Calculated properties

- interstitial hydrogen near the interface between amorphous HfO2 and monolayer WSe2, distance to interface 2 = 6.7 Å, in a-HfO2, CN(O) = 1 at q = +1, CN(Hf) = 2 at q = -1: r2SCAN+rVV10 (remark: one site in one model; the same calculation in HSE06 missed its lab check) energy separation from the monolayer WSe2 VBM up to the (+1/-1) transition level 1.13 eV